Simulation summary

- amorphous WO3 with 4.1 OH/nm² (model of the native oxide on W), MoO2Cl2 adsorbed on a full inhibitor layer of bis(dimethylamino)dimethylsilane (bound by SiMe2(NMe2)2 + 2 H* → SiC4H13N* + C2H7N; 2.0 per nm²), less one molecule per cell,, at a gas pressure of 10 Pa, in a 1.46 nm² simulation cell: transition-state theory on HSE06-D3(BJ)//r²SCAN+rVV10 (remark: not checked against measurements; one patch of a glass that a learned potential made; with estimated vibrations) log10 of the equilibrium fractional coverage by the intact molecule at 400 °C, ignoring reactions -3.1
- SiMe3(NEt2) adsorbed on bare Cu2O(111), adsorbed as the whole molecule, 0.81 per square nanometre: RPBE-D3//r²SCAN+rVV10 (remark: not checked against measurements; the surface is metastable, as it has a lower form) adsorption energy (negative if bound) -1.80 eV
- bare W(110), trichloro(cyclopentadienyl)hafnium adsorbed on a full inhibitor layer of aniline (bound by aniline → C6H6N* + ½ H2; 2.0 per nm²), 1.48 nm² cell: transition-state theory on r²SCAN+rVV10 (remark: not checked against measurements; the adsorbed precursor has a lower state, perhaps behind a barrier; with estimated vibrations) Arrhenius activation energy for molecular desorption (250 °C) 1.01 eV, log10 A (s⁻¹), molecular desorption, 250 °C 18.7, 150 °C rate constant for desorption as the intact molecule, as log10(k/s⁻¹) 6.7, 250 °C rate constant for desorption as the intact molecule, as log10(k/s⁻¹) 9.0, 350 °C rate constant for desorption as the intact molecule, as log10(k/s⁻¹) 10.5
- reaction RhCp(CO)2(g) + 5 O2(g) → Rh(s) + 5 CO2(g) + 2 CO(g) + 5/2 H2(g): CCSD(T) with measured sublimation enthalpies reaction enthalpy at 298 K -21.15 eV
- a-Si3N4 with 4.3 NH2/nm² and 4.3 NH/nm², reaction RuCpEt(CO)2 → RuC9H10O2* (in which the surface's Si-N bond parts; RuCpEt(CO)2 = dicarbonyl(cyclopentadienyl)(ethyl)ruthenium), at a gas pressure of 10 Pa, in a 1.16 nm² simulation cell: transition-state theory on r²SCAN+rVV10 (remark: this method missed its lab check on sticking probabilities; its edge-sharing tetrahedra may be unusually reactive; one patch of a glass that a learned potential made; the product can fall back, so it assumes a further step that takes 1 s; the slab has a lower form) common logarithm of the net per-site reaction rate in s⁻¹ at 150 °C, competition from other reactions ignored -7.7, common logarithm of the net per-site reaction rate in s⁻¹ at 250 °C, competition from other reactions ignored -7.7, common logarithm of the net per-site reaction rate in s⁻¹ at 350 °C, competition from other reactions ignored -8.9, common logarithm of the net per-site reaction rate in s⁻¹ at 450 °C, competition from other reactions ignored -9.8
- gaseous Ni(SiH2Cl)(tmeda)Cl, tmeda: tetramethylethylenediamine: ωB97X-D3(BJ) electric dipole magnitude 9.90 D
- CH3C(O)NCH* dissociation to CH3C(O)NC* + H* at the (111) surface of copper: RPBE//rev-vdW-DF2 (remark: not checked against measurements) surface reaction energy ΔE, each adsorbate in its own cell -0.13 eV
- Al2Lu [Fd-3m, no. 227], Lu-rich by 0.2 at.%: r²SCAN + dilute-defect thermodynamics (remark: this method missed its lab check on diffusion in compounds; a lower path may exist) effective activation energy for diffusion via the Lu interstitial at 300 °C (formation + migration) 5.29 eV